Compound, Symmetry, Method, Result
SrPd₂GaSb, No. 129, r2SCAN, mean Bader charge (Sr) 1.42 e; mean Bader charge (Pd) -0.75 e; mean Bader charge (Ga) 0.24 e; mean Bader charge (Sb) -0.15 e
ordered YIn₀.₂₅Al₀.₇₅, No. 123, r2SCAN, mean Bader charge (Y) 1.35 e; mean Bader charge (In) -1.31 e; mean Bader charge (Al) -1.37 e
CaYRh2, P4/mmm, r2SCAN, mean Bader charge (Ca) 1.28 e; mean Bader charge (Y) 1.59 e; mean Bader charge (Rh) -1.44 e
ZrPd₆In₅, No. 71, r2SCAN, mean Bader charge (Zr) 1.74 e; mean Bader charge (Pd) -0.73 e; mean Bader charge (In) 0.53 e
RhTi₆N₄, No. 63, r2SCAN, mean Bader charge (Rh) -2.06 e; mean Bader charge (Ti) 1.58 e; mean Bader charge (N) -1.85 e
Cs6Au3BrCl2, C2/m, r2SCAN+rVV10, mean Bader charge (Cs) 0.81 e; mean Bader charge (Au) -0.78 e; mean Bader charge (Br) -0.82 e; mean Bader charge (Cl) -0.85 e
Bi3TeS2, P-3m1, r2SCAN+rVV10, mean Bader charge (Bi) 0.77 e; mean Bader charge (Te) -0.48 e; mean Bader charge (S) -0.91 e
La₂RuIrB₂N₂, No. 115, r2SCAN, mean Bader charge (La) 1.78 e; mean Bader charge (Ru) -0.26 e; mean Bader charge (Ir) -0.79 e; mean Bader charge (B) 0.74 e; mean Bader charge (N) -2.00 e
Y5Rh6In, Immm, r2SCAN, mean Bader charge (Y) 1.61 e; mean Bader charge (Rh) -1.39 e; mean Bader charge (In) 0.29 e
CaRhAuGa₂, No. 129, r2SCAN, mean Bader charge (Ca) 1.46 e; mean Bader charge (Rh) -1.15 e; mean Bader charge (Au) -0.89 e; mean Bader charge (Ga) 0.29 e
K3Hg2Cl2F5, I4/mmm, r2SCAN, mean Bader charge (K) 0.90 e; mean Bader charge (Hg) 1.21 e; mean Bader charge (Cl) -0.66 e; mean Bader charge (F) -0.76 e
CsLiCoSe₂, No. 119, r2SCAN+rVV10, mean Bader charge (Cs) 0.79 e; mean Bader charge (Li) 0.87 e; mean Bader charge (Co) 0.72 e; mean Bader charge (Se) -1.18 e